Simulation summary

| Compound | Symmetry | System | Functional | Remark | Force constant k of the Te–Ga stretch (4 nearest Ga atoms) [eV/Å²] |
|---|---|---|---|---|---|
| zinc-blende GaSb | F-43m | Te on Sb's site, charge +1 | PBEsol | the host's gap nearly or wholly closes in this functional | 2.9 |